Simulation summary

When a free-standing (-111) film of 6 cation layers cut from monoclinic (P21/c) HfO2 (bare, doped with 1 Ba for Hf and 1 O vacancy per 44 Å² cell, dopants in the middle layers) is calculated with LDA on r²SCAN+rVV10 geometries (remark: not checked against measurements), the solution energy (taking up rock-salt BaO and giving off monoclinic HfO2) is 1.891 eV per Ba and the size of the change in the vacuum-level discontinuity caused by doping is 0.32 eV.